## RbPuGe2Cl8 [P-1]
r²SCAN+rVV10 results
magnetisation: 0.16 T

## monoclinic EuSnF$_7$ [P2$_1$, No. 4]
DFT-r2SCAN results
magnetisation: 0.50 T

## Ra2LuIrO6 [Fm-3m]
DFT-r2SCAN results
magnetisation: 0.16 T
spin polarisation at Fermi level: -100 %

## CaSc2Ni9 [R-3m]
DFT-r2SCAN results
magnetisation: 0.18 T
spin polarisation at Fermi level: -40 %

## orthorhombic Y$_4$ZnSi$_3$ [Pmm2, No. 25]
DFT-r2SCAN results
magnetisation: 0.061 T
spin polarisation at Fermi level: 17 %

## monoclinic FeCo$_4$Ga [C2/m, No. 12]
DFT-r2SCAN results
magnetisation: 1.67 T
spin polarisation at Fermi level: -57 %

## orthorhombic MnCo [Imma, No. 74]
DFT-r2SCAN results
magnetisation: 2.47 T
spin polarisation at Fermi level: -34 %

## rhombohedral Rb$_3$Y$_3$PuS$_8$ [R$\bar{3}$m, No. 166]
r²SCAN+rVV10 results
magnetisation: 0.11 T

## monoclinic CsCoAsCl$_6$ [C2, No. 5]
r²SCAN+U+rVV10 results
magnetisation: 0.13 T

## rhombohedral YAmO$_4$ [R$\bar{3}$m, No. 166]
DFT-r2SCAN results
magnetisation: 0.61 T
spin polarisation at Fermi level: 100 %

## KNaNpBr6 [P-31c]
r²SCAN+U results
magnetisation: 0.10 T

## monoclinic Rb$_2$PaNp$_2$Se$_6$ [C2/m, No. 12]
r²SCAN+rVV10 results
magnetisation: 0.28 T

## tetragonal K$_4$Cu$_3$Br$_{10}$ [I4/mmm, No. 139]
r²SCAN+U+rVV10 results
magnetisation: 0.010 T
spin polarisation at Fermi level: -13 %

## orthorhombic Y$_4$RhSe$_2$ [Cmcm, No. 63]
r²SCAN+rVV10 results
magnetisation: 0.019 T
spin polarisation at Fermi level: 19 %

## tetragonal Rb$_2$CuCl$_4$·2H$_2$O [P4$_2$/mnm, No. 136]
DFT-r2SCAN results
magnetisation: 0.050 T

## tetragonal CaLaYAg [P4mm, No. 99]
DFT-r2SCAN results
magnetisation: 0.002 T
spin polarisation at Fermi level: 3 %

## rhombohedral Cu$_3$Mn$_3$Se$_8$ [R$\bar{3}$m, No. 166]
DFT-r2SCAN results
magnetisation: 0.37 T
spin polarisation at Fermi level: 33 %

## orthorhombic Cs$_2$TlPuBr$_6$ [Pmmn, No. 59]
r²SCAN+U results
magnetisation: 0.13 T

## Rb2K3WO6 [C2/m]
DFT-r2SCAN results
magnetisation: 0.053 T
spin polarisation at Fermi level: -100 %

## NaMn2MoF8 [Cmmm]
r²SCAN+U results
magnetisation: 0.50 T

## Sr6InRu2O12 [C2/m]
DFT-r2SCAN results
magnetisation: 0.19 T
spin polarisation at Fermi level: -100 %

## K3AgMn2Cl9 [P-3m1]
r²SCAN+U+rVV10 results
magnetisation: 0.28 T
spin polarisation at Fermi level: 100 %

## monoclinic Co$_2$Pt [C2/m, No. 12]
DFT-r2SCAN results
magnetisation: 1.35 T
spin polarisation at Fermi level: -68 %

## monoclinic MnSnSe$_4$ [C2/m, No. 12]
r²SCAN+rVV10 results
magnetisation: 0.24 T
spin polarisation at Fermi level: 25 %

## CsCeHgBr6 [P312]
r²SCAN+rVV10 results
magnetisation: 0.032 T

## TlBaPuCl6 [P-31c]
r²SCAN+rVV10 results
magnetisation: 0.19 T

## orthorhombic Pt$_2$MnGe [Cmcm, No. 63]
DFT-r2SCAN results
magnetisation: 0.80 T
spin polarisation at Fermi level: 25 %

## Mg30ZnNiO32 [P4/mmm]
r²SCAN+U results
magnetisation: 0.039 T

## monoclinic BaCaCrF$_7$ [P2$_1$/c, No. 14]
r²SCAN+U results
magnetisation: 0.25 T

## Tl3La2CeSe6 [C2/m]
r²SCAN+rVV10 results
magnetisation: 0.031 T

## tetragonal La$_2$Ni$_4$IrSn$_3$ [P$\bar{4}$m2, No. 115]
DFT-r2SCAN results
magnetisation: 0.063 T
spin polarisation at Fermi level: -17 %

## orthorhombic Co$_3$RhPt$_4$ [Pmma, No. 51]
DFT-r2SCAN results
magnetisation: 0.91 T
spin polarisation at Fermi level: -41 %